r2SCAN meta-GGA gives the (10-11) surface plane of CaHfO6Sr3 [R-3c, #167] a surface formation energy of 1.1 J/m2.
r2SCAN meta-GGA predicts that the (331) surface plane of K2Pd6Si [Fm-3m, #225] has a surface formation energy of 0.8 J/m2.